{"compound": "gas-phase ion-pair formation e⁻ + ZrCpCl3 → ZrCl3⁺ + Cp⁻ + e⁻", "method": "r2SCAN-D4//ωB97X-D3(BJ)", "remark": "not checked against measurements", "Eth (thermochemical, 0 K) [eV]": 10.12}
{"compound": "gas-phase dissociative electron attachment e⁻ + HfCl3(NEt2) → HfCl2(NEt2) + Cl⁻", "method": "B2GP-PLYP-D3(BJ)//ωB97X-D3(BJ)", "remark": "not checked against measurements", "Eth (thermochemical, 0 K) [eV]": 1.87}
{"compound": "gas-phase dissociative ionization e⁻ + Ta(NEtMe) → Ta⁺ + NEtMe + 2 e⁻", "method": "ωB97M-V//ωB97X-D3(BJ)", "remark": "not checked against measurements; an atom's spin-orbit lowering may be too small", "Eth (thermochemical, 0 K) [eV]": 11.08}
{"compound": "ionizing collision of an electron with a free WF4Cl molecule producing WF4 + Cl⁺ + 2e", "method": "CCSD(T)//ωB97X-D3(BJ)", "remark": "not checked against measurements", "Eth (thermochemical, 0 K) [eV]": 16.02}
{"compound": "the gas-phase dissociative electron attachment e⁻ + Sb(SiMe3) → Sb + SiMe3⁻", "method": "B2GP-PLYP-D3(BJ)//ωB97X-D3(BJ)", "remark": "not checked against measurements", "Eth (thermochemical, 0 K) [eV]": 1.55}
{"compound": "gas-phase dissociative electron attachment e⁻ + SiCl2(NMe2) → SiCl(NMe2) + Cl⁻", "method": "PBE0-D3(BJ)//ωB97X-D3(BJ)", "remark": "not checked against measurements", "Eth (thermochemical, 0 K) [eV]": -0.69}
{"compound": "dissociative electron attachment to gas-phase OsO2F yielding F⁻ and OsO2", "method": "B2GP-PLYP-D3(BJ)//ωB97X-D3(BJ)", "remark": "not checked against measurements", "Eth (thermochemical, 0 K) [eV]": 1.69}
{"compound": "dissociative attachment of a free electron to WHCl3 (gas phase, products WCl3⁻ and H)", "method": "B2GP-PLYP-D3(BJ)//ωB97X-D3(BJ)", "remark": "not checked against measurements", "Eth (thermochemical, 0 K) [eV]": 1.06}
{"compound": "gas-phase dissociative electron attachment e⁻ + Ir(allyl)2 → Ir(allyl) + allyl⁻", "method": "PBE0-D3(BJ)//ωB97X-D3(BJ)", "remark": "not checked against measurements", "Eth (thermochemical, 0 K) [eV]": 3.23}
{"compound": "ionizing electron–In(OH)3 collision producing In(OH)2 + OH⁺ + 2e in the gas phase", "method": "PBE0-D3(BJ)//ωB97X-D3(BJ)", "remark": "not checked against measurements", "Eth (thermochemical, 0 K) [eV]": 16.30}
{"compound": "gas-phase dissociative electron attachment e⁻ + cod → C8H11 (SMILES [CH]1/C=C\\CC/C=C\\C1) + H⁻", "system": "parent molecule: 1,5-cyclooctadiene", "method": "ωB97M-V//ωB97X-D3(BJ)", "remark": "not checked against measurements", "Eth (thermochemical, 0 K) [eV]": 2.85}
{"compound": "dissociative attachment of a free electron to CoCl2Br (gas phase, products CoClBr⁻ and Cl)", "method": "r2SCAN-D4//ωB97X-D3(BJ)", "remark": "not checked against measurements", "Eth (thermochemical, 0 K) [eV]": 0.00}
{"compound": "ionizing collision of an electron with a free CoCl2(NH2) molecule producing CoCl(NH2) + Cl⁺ + 2e", "method": "B2GP-PLYP-D3(BJ)//ωB97X-D3(BJ)", "remark": "not checked against measurements; an electronic state is unsure", "Eth (thermochemical, 0 K) [eV]": 14.74}
{"compound": "the gas-phase dissociative ionization e⁻ + Ru(iPrCp)2 → Ru(iPrCp) + iPrCp⁺ (rearranged) + 2 e⁻", "method": "ωB97M-V//ωB97X-D3(BJ)", "remark": "not checked against measurements", "Eth (thermochemical, 0 K) [eV]": 13.02}
{"compound": "gas-phase EI fragmentation Ir(OAc)3 + e⁻ → [OAc]⁺ (rearrangement ion) + Ir(OAc)2 + 2e⁻", "method": "ωB97M-V//ωB97X-D3(BJ)", "remark": "not checked against measurements", "Eth (thermochemical, 0 K) [eV]": 11.06}
{"compound": "the gas-phase dissociative ionization e⁻ + TaEt → Ta + C2H5⁺ + 2 e⁻", "method": "B2GP-PLYP-D3(BJ)//ωB97X-D3(BJ)", "remark": "not checked against measurements; an atom's spin-orbit lowering may be too small", "Eth (thermochemical, 0 K) [eV]": 10.41}
{"compound": "dissociative electron attachment to gas-phase AlBrI yielding Br⁻ and AlI", "method": "PBE0-D3(BJ)//ωB97X-D3(BJ)", "remark": "not checked against measurements", "Eth (thermochemical, 0 K) [eV]": -0.70}
{"compound": "gas-phase dissociative electron attachment e⁻ + MoO2Me → MoO2⁻ + CH3", "method": "CCSD(T)//ωB97X-D3(BJ)", "remark": "not checked against measurements; some of this molecule's thresholds have a large triples correction", "Eth (thermochemical, 0 K) [eV]": 0.95}
{"compound": "dissociative electron attachment to gas-phase MoF4(OH) yielding F⁻ and MoF3(OH)", "method": "CCSD(T)//ωB97X-D3(BJ)", "remark": "not checked against measurements; some of this molecule's thresholds have a large triples correction", "Eth (thermochemical, 0 K) [eV]": 0.99}
{"compound": "gas-phase dissociative electron attachment e⁻ + Ir(MeCp)2 → Ir(MeCp) + MeCp⁻", "method": "PBE0-D3(BJ)//ωB97X-D3(BJ)", "remark": "not checked against measurements", "Eth (thermochemical, 0 K) [eV]": 3.06}
{"compound": "dissociative electron attachment to gas-phase C6F12O forming C2F5⁻ and (CF3)2CFCO", "system": "parent molecule: perfluoro(2-methyl-3-pentanone)", "method": "B2GP-PLYP-D3(BJ)//ωB97X-D3(BJ)", "remark": "not checked against measurements", "Eth (thermochemical, 0 K) [eV]": 1.37}
{"compound": "gas-phase dissociative ionization e⁻ + GeEt4 → GeEt3 + C2H5⁺ + 2 e⁻", "method": "PBE0-D3(BJ)//ωB97X-D3(BJ)", "remark": "not checked against measurements", "Eth (thermochemical, 0 K) [eV]": 11.31}
{"compound": "dissociative attachment of a free electron to COBr2 (gas phase, products CBr2⁻ and O)", "method": "r2SCAN-D4//ωB97X-D3(BJ)", "remark": "not checked against measurements", "Eth (thermochemical, 0 K) [eV]": 5.30}
{"compound": "gas-phase ion-pair formation e⁻ + iBu → iPr⁺ + CH2⁻ + e⁻", "system": "parent molecule: isobutyl radical", "method": "r2SCAN-D4//ωB97X-D3(BJ)", "remark": "not checked against measurements", "Eth (thermochemical, 0 K) [eV]": 10.70}